Simulation summary

Crystal & Symmetry & Method & Formation energy referenced to the P-3m1 phases of LiHf2N3 and LiZr2N3 [meV per atom] \\
\hline
monoclinic ZrHfLiN3 & C2/m & r²SCAN & 1.488 \\